We ran r2SCAN meta-GGA on tetragonal YMgGe(001) (No. 139) (7.6 Å thick film) and found that its surface energy per unit area is 0.9 J m-2.
When BeCd4Se2S3 (C2) is calculated with N12-SX (remark: doubtful: it includes the strain energy of another functional's geometry), the mixing enthalpy with respect to I4̄ BeCd₄Se₅ and I4̄ BeCd₄S₅ is 4.633 meV/atom.
We ran HSE06 hybrid DFT on monoclinic BiIn₂SbO₄ (No. 10) (remark: doubtful: it includes the strain energy of another functional's geometry) and found that its mixing enthalpy with respect to R3̄m InBiO₂ and R3̄m InSbO₂ is -4.429 meV/atom.
When tetragonal PdPt₃Ba₂Ge₄ (No. 115) is calculated with DFT (PBEsol), the DOS within ~0.4 eV of EF is 0.539 states/eV per atom.
We ran HISS on tetragonal Al₂CoRu₂(001) (No. 139) (14.0 Å thick film) (remark: doubtful: it includes the strain energy of another functional's geometry) and found that its surface energy per unit area is 1.3 J m-2.
We ran HSE06 hybrid DFT on the (11-20) surface of BaMg2Zn2Ge2 (R-3m) (11.2 Å film) and found that its calculated E_gap is 0.0 eV.
When cubic Al₂FeMn(110) (No. 225) (6.1 Å thick film) is calculated with WC, the total magnetic moment per atom is 1.0 Bohr magnetons per atom.
When orthorhombic AlAg₂BaSe₄(001) (No. 23) (12.0 Å thick film) is calculated with r2SCAN meta-GGA, the surface energy per unit area is 0.4 J m-2.
We ran r2SCAN meta-GGA on rhombohedral AlNiPtLa (No. 160) and found that its DOS within ~0.4 eV of EF is 0.557 states/eV per atom.
We ran HSE06 hybrid DFT on monoclinic Ni₄Pd₆RuFe (No. 12) and found that its calculated E_gap is 0.0 eV.
When tetragonal FeBaSi₃(100) (No. 107) (10.6 Å thick film) is calculated with HSE06 hybrid DFT (remark: doubtful), the workfunction is 3.1 eV.
When rhombohedral CuAg₂Co(112̄0) (No. 160) (4.1 Å thick film) is calculated with PBEsol+DMFT, the max. long-lived d moment (PM state) is 1.785 Bohr magnetons, the maximum instantaneous local moment of a d shell is 1.918 Bohr magnetons and the quasiparticle mass renormalisation is 5.537.